At the HSE06 level, MgScCu2 (Fm-3m) shows a calculated band gap of 0.00 eV.
At the HSE06 level, CaLa2Mg (P4/mmm) shows a calculated band gap of 0.00 eV.
According to HSE06, the (110) surface plane of Mo3V (Fm-3m) (4.4 Å thick film) has a calculated band gap of 0.00 eV.
At the LDA level, a two-dimensional crystal of CNb2SSe (P3m1) (3 monolayers) shows a calculated band gap of 0.00 eV.
According to HSE06, the (100) surface plane of MoNi2Pt (I4/mmm) (7.5 Å thick film) has a calculated band gap of 0.00 eV.
According to r2SCAN+D3(BJ)-ATM, a two-dimensional crystal of F6MgMo (C2/m) (2 monolayers) has a calculated band gap of 0.52 eV.
At the HSE06 level, Ni6Se2Sn (I4mm) shows a calculated band gap of 0.00 eV.
According to HSE06, the (100) surface plane of Pt2SiY (Pnma) (10.9 Å thick film) has a calculated band gap of 0.00 eV.
At the optB86b-vdW level, Fe2NiW (I-4m2) shows a calculated band gap of 0.00 eV.
According to HSEsol, CaYCu2Ga4 (Amm2) has a calculated band gap of 0.00 eV.
According to PBEsol, the (001) surface of YScN2 (I41/amd) (9.3 Å film) (remark: doubtful: the gap is so narrow that the bands may be crossed or inverted) has a calculated band gap of 0.09 eV.
At the LDA level, Br2Cl2I2Rb2Te (C2/m) shows a calculated band gap of 1.36 eV.
According to PBEsol+D3(BJ), Ga2AlN2P (Imm2) (remark: doubtful: the gap is so narrow that the bands may be crossed or inverted) has a calculated band gap of 0.10 eV.
At the mBEEF level, the (100) surface plane of Al6AsSb5 (C2) (6.4 Å thick film) shows a calculated band gap of 0.46 eV.
At the HSE06 level, the (010) surface plane of CaCuLaTe3 (P21/m) (6.4 Å thick film) shows a calculated band gap of 1.09 eV.
At the HSE06 level, S4SbSc8Ta (Amm2) shows a calculated band gap of 0.00 eV.
According to WC, the (100) surface plane of As2CaRu2 (I4/mmm) (6.2 Å thick film) has a calculated band gap of 0.00 eV.
At the HSE06 level, SrIrSi (P213) shows a calculated band gap of 0.00 eV.
According to HLE16, the (11-20) surface of RbGeVCl6 (P312) (9.8 Å film) (remark: doubtful: so small a gap may close between the k-points) has a calculated band gap of 0.08 eV.
At the PBEsol level, the (010) surface plane of AuCoHf2 (P21/m) (8.3 Å thick film) shows a calculated band gap of 0.00 eV.
According to HSE06, the (100) surface plane of AgFSrTe (P4/nmm) (8.6 Å thick film) has a calculated band gap of 1.50 eV.
According to HSE06, La3ScO6 (Amm2) has a calculated band gap of 5.13 eV.
At the HSE06 level, Ta2Se3 (P21/m) shows a calculated band gap of 0.00 eV.
According to r2SCAN+SOC, the (100) surface plane of Hf2Ir2La (I4/mmm) (8.9 Å thick film) has a calculated band gap of 0.00 eV.
According to PBEsol, B12SbP (R3m) has a calculated band gap of 2.54 eV.
At the ωB97X level, MgO shows a calculated band gap of 11.82 eV. In the lab, it shows a band gap of 7.67 eV (rocksalt, direct).
According to HSE06, As3Ba3In2P (Cm) has a calculated band gap of 0.60 eV.
At the LDA level, hafnon (HfO4Si) shows a calculated band gap of 5.41 eV. When HfO4Si (amorphous) is measured, the band gap is 6.0 eV.
According to HSE06, the (010) surface plane of Al3Sr2Zn (Cm) (4.7 Å thick film) has a calculated band gap of 0.00 eV.
At the HSE06 level, the (010) surface plane of Pt3S2Se2Te2 (Cm) (3.8 Å thick film) shows a calculated band gap of 1.31 eV.
According to HSE06, BaCrS2 (P4/nmm) (remark: doubtful) has a calculated band gap of 0.71 eV.
At the HSEsol level, Al2As3Ga (P63mc) shows a calculated band gap of 1.81 eV.